According to r2SCAN+rVV10, an F atom (in C5HF6O2; bonded to C; one of 6 alike) of reacted hexafluoroacetylacetone (enol) (split into C5HF6O2 (on In) and H (on O)) on hydroxylated bixbyite In2O3(111) surface with 3.4 bridging OH groups per nm² (at a coverage of 0.56/nm²) (remark: other products may be lower) has a bond length F-C of 1.35 Å and a height above the adsorbate-free surface's top heavy atom of 1.9 Å.

At the PBEsol ΔSCF on HSE06 geometries level, a Si atom (bonded to 4 C at 1.84 to 1.92 Å; bonded to the added C; 5.7 Å into the 4H-SiC from the interface at the Si face (0001) of 4H-SiC) at interstitial C (charge +2; 6.8 Å into the 4H-SiC from the interface at the Si face (0001) of 4H-SiC) in a stack of SiO2 on 4H-SiC(0001) and (000-1) (remark: atoms' shifts narrowly missed their lab check; one small model of the interface; the frozen core made Si's shifts 12% too large in test molecules) shows a core-level Si 2p binding-energy shift (relative to the same atom without the defect) of 1.18 eV, an initial-state part of the Si 2p shift (relative to the same atom without the defect) of 1.29 eV and a final-state (screening) part of the Si 2p shift (relative to the same atom without the defect) of -0.11 eV.

At the HSE06 ΔSCF on r2SCAN geometries level, a defect pair of Nb replacing W and N replacing S in 2H-tungsten disulphide (2H polytype, at the measured lattice, charge 0, atom: W with 1 N at 2.00 Å and 5 S at 2.40 to 2.43 Å, 2.0 Å from the defect) (remark: such values missed their lab check, which had only other elements) shows a core-level W 4f binding-energy shift (relative to the perfect crystal) of -0.11 eV.

According to GGA-PBEsol, the band of the symmetric Al-O stretch of O bonded to three Al (mixed with the rock of CH3 bonded to Al; one mode per cell) at the reacting site after the step O-SiMe3* + AlMe3 → O-AlMe2* + SiMe4 (earlier: SiMe3(NMe2) binds at O-H and loses NMe2 as HNMe2) on (0001)-oriented α-Al2O3 with a hydroxylated surface (15.3 bridging OH sites/nm²) (1.4 nm² surface cell) (remark: not checked against measurements; the product may have lower forms; less sure, as it couples to atoms that were held) has an infrared intensity (per cell, field normal to the surface) of 1.0 km/mol.